Relaxed structures from a DFT study of these cases:
- a 2-atom Mg cluster on bare β-Si3N4(0001)
- a single Mg adatom on bare β-Si3N4(0001)
- a 3-atom Mg cluster on bare β-Si3N4(0001)
- a 4-atom Mg cluster on bare β-Si3N4(0001)
- a 5-atom Mg cluster on bare β-Si3N4(0001)
- a 6-atom Mg cluster on bare β-Si3N4(0001)

They can include metastable forms and reference structures, such as a clean host or a free molecule. Learned potentials proposed many of the starting structures, and made any amorphous part.

A slab (H18Mg6N60Si45), relaxed in rev-vdW-DF2 with the first 60 atoms held:
129
Lattice="13.1581 0 0 -6.5791 11.3953 0 0 0 25.8" pbc="T T F"
H 10.907 0.976 2
H 6.859 1.36 2
H 1.971 1.461 2
H 4.328 4.775 2
H 0.28 5.159 2
H 8.55 5.26 2
H -2.251 8.573 2
H 6.859 8.957 2
H 1.971 9.058 2
H 4.547 1.866 2.36
H -0.658 2.726 2.36
H 9.269 3.005 2.36
H -2.032 5.664 2.36
H 5.922 6.525 2.36
H 2.69 6.803 2.36
H 4.547 9.463 2.36
H -0.657 10.323 2.36
H -3.889 10.601 2.36
N 8.772 0 3.197
Si 10.487 0.212 3.197
Si 7.731 1.379 3.197
Si 1.52 2.207 3.197
N -0.204 2.392 3.197
N 4.609 2.426 3.197
N 8.752 2.779 3.197
N 2.193 3.798 3.197
Si 3.908 4.011 3.197
Si 1.152 5.177 3.197
Si 8.099 6.006 3.197
N -1.97 6.225 3.197
N 6.376 6.19 3.197
N 2.173 6.577 3.197
N -4.386 7.597 3.197
Si -2.672 7.809 3.197
Si 7.731 8.975 3.197
Si 1.52 9.804 3.197
N -0.204 9.989 3.197
N 4.609 10.023 3.197
N -4.406 10.375 3.197
N 4.386 0 4.649
N 10.985 1.02 4.649
N 1.97 1.372 4.649
N 6.782 1.406 4.649
Si 5.059 1.591 4.649
Si -1.152 2.42 4.649
Si 9.251 3.586 4.649
N -2.193 3.798 4.649
N 4.406 4.818 4.649
N 0.203 5.205 4.649
N 8.549 5.171 4.649
Si -1.52 5.39 4.649
Si 5.427 6.218 4.649
Si 2.672 7.384 4.649
N 4.386 7.597 4.649
N -2.173 8.617 4.649
N 1.97 8.969 4.649
N 6.782 9.003 4.649
Si 5.059 9.188 4.649
Si -1.152 10.017 4.649
Si -3.908 11.183 4.649
N 8.775 0.003 6.136
Si 10.487 0.209 6.082
Si 7.723 1.39 6.139
Si 1.502 2.211 6.078
N -0.227 2.362 6.124
N 4.608 2.393 6.117
N 8.766 2.789 6.103
N 2.19 3.794 6.127
Si 3.913 3.993 6.12
Si 1.148 5.176 6.114
Si 8.097 6.012 6.116
N -1.946 6.209 6.13
N 6.358 6.215 6.117
N 2.179 6.584 6.104
N -4.383 7.606 6.137
Si -2.648 7.799 6.127
Si 7.743 8.985 6.081
Si 1.526 9.805 6.118
N -0.202 10.009 6.088
N 4.637 10.013 6.128
N -4.421 10.413 6.125
N 10.931 1.037 7.556
N 2.036 1.42 7.552
N 6.781 1.463 7.598
Si 9.306 3.585 7.576
N 4.413 4.814 7.56
N 0.246 5.147 7.58
N 8.527 5.159 7.565
Si 5.414 6.23 7.602
Si 2.597 7.395 7.583
N -2.235 8.654 7.553
N 1.956 9.006 7.578
N 6.801 8.978 7.577
Si 5.07 9.215 7.643
Si -1.107 9.963 7.553
Si -3.93 11.199 7.624
Si 5.041 1.593 7.652
Si -1.135 2.41 7.666
N -2.159 3.822 7.681
Si -1.475 5.435 7.669
N 4.357 7.614 7.761
N -2.186 11.363 7.781
Mg 6.543 3.75 8.332
Si 10.367 0.014 8.788
Si 1.355 2.377 8.798
Si -5.178 9.007 8.81
N 4.797 2.567 8.998
N 8.598 2.876 8.954
N 6.384 5.943 8.998
N -1.709 6.417 9.047
N 2.022 6.686 9.05
N -0.237 9.829 9.038
N -0.235 2.311 9.089
Si 1.164 5.188 9.101
N 4.558 9.977 9.092
N -4.342 10.403 9.096
N 8.756 0.065 9.217
Si 3.952 4.013 9.199
Si 8.103 5.939 9.16
N 8.737 7.574 9.23
Si -2.623 7.855 9.206
Si 1.496 9.807 9.204
Si 7.646 1.454 9.291
N 2.199 3.765 9.25
Mg 0.021 7.623 9.381
Mg -2.236 10.317 9.878
Mg 3.413 8.31 10.091
Mg 5.1 5.861 10.623
Mg 8.717 3.871 10.662
